Computed values

tetragonal Y3VPt12 in No. 123 / r2SCAN / d(log moment)/d(log volume) 2.85 / bulk modulus B 198 GPa
monoclinic Ba2MnO3 in No. 15 / r²SCAN+U / d(log moment)/d(log volume) 0.15 / bulk modulus B 71.6 GPa
monoclinic BiCu2F6 in No. 12 / r2SCAN / d(log moment)/d(log volume) 0.05 / bulk modulus B 54.3 GPa
monoclinic Zr2Fe2GeSiC in No. 8 / r2SCAN / d(log moment)/d(log volume) 1.10 / bulk modulus B 160 GPa
tetragonal MnNi2Rh5 in No. 139 / r2SCAN / d(log moment)/d(log volume) 1.39 / bulk modulus B 224 GPa
monoclinic Sc5Ge2 in No. 15 / r2SCAN / d(log moment)/d(log volume) 1.56 / bulk modulus B 73.5 GPa
rhombohedral Co3Ga4 in No. 166 / r2SCAN / d(log moment)/d(log volume) 7.69 / bulk modulus B 141 GPa
Y2Sc2CBi2 in I4/mmm / r2SCAN / d(log moment)/d(log volume) 1.33 / bulk modulus B 74.5 GPa
BaAg3F12 in R-3c / r2SCAN / d(log moment)/d(log volume) 0.06 / bulk modulus B 21.8 GPa
hexagonal Ba6GaSb2 in No. 189 / r²SCAN+rVV10 / d(log moment)/d(log volume) 3.27 / bulk modulus B 22.6 GPa
tetragonal HfV2Ga4 in No. 139 / r2SCAN / d(log moment)/d(log volume) 2.88 / bulk modulus B 128 GPa
Ce2WN4 in I4/mmm / r2SCAN / d(log moment)/d(log volume) 2.26 / bulk modulus B 206 GPa
Cu3CdFe4O12 in Im-3 / r²SCAN+U / d(log moment)/d(log volume) 0.19 / bulk modulus B 203 GPa
Ti6BiSb in Amm2 / r2SCAN / d(log moment)/d(log volume) 4.24 / bulk modulus B 109 GPa
orthorhombic Ni5Pt6Ga in No. 65 / r2SCAN / d(log moment)/d(log volume) 0.76 / bulk modulus B 228 GPa
tetragonal Co3Zn in No. 123 / r2SCAN / d(log moment)/d(log volume) 0.47 / bulk modulus B 176 GPa